Simulation summary

formula & case & theory & remark & result \\
\hline
clean (111) facet of bixbyite-structured In2O3 & F atom (bonded to 2 In of the surface; F-surface In 2.21 to 2.30 Å) of reacted NF3 (split into NO (with O from the slab, on O) and 3 × F (on In)), coverage 0.56 per nm² & HSE06 ΔSCF on r2SCAN+rVV10 geometries & its lab check passed, but had no case like this; other products may be lower & core-level F 1s binding energy (from the vacuum level of the adsorbate-free surface, calibrated to one measured line) 689.56 eV \\
adsorbate-free Al(111) & F atom (bonded to Mo; F-Mo 1.85 Å) of intact adsorbed MoF6, coverage 0.91 per nm² & PBEsol ΔSCF on r2SCAN+rVV10 geometries & its lab check passed, but had no case like this; at best metastable, as a reacted form is lower & core-level F 1s binding energy (from the Fermi level, calibrated to one measured line) 684.11 eV \\
bare AlN(10-10) & F atom (bonded to C; F-C 1.30 Å; one of 2 alike) of intact adsorbed hexafluorobutadiene, coverage 1.08 per nm² & r2SCAN ΔSCF on r2SCAN+rVV10 geometries & its lab check passed, but had no case like this; at best metastable, as a reacted form is lower & core-level F 1s binding energy (from the vacuum level of the adsorbate-free surface, calibrated to one measured line) 693.55 eV \\
adsorbate-free Pt(111) & F atom (bonded to Pt of the surface; F-surface Pt 1.95 Å) of reacted ClF3 (split into ClF (on Pt) and 2 × F (on Pt)), coverage 0.94 per nm² & PBEsol ΔSCF on r2SCAN+rVV10 geometries & its lab check passed, but had no case like this; other products may be lower & core-level F 1s binding energy (from the Fermi level, calibrated to one measured line) 681.52 eV \\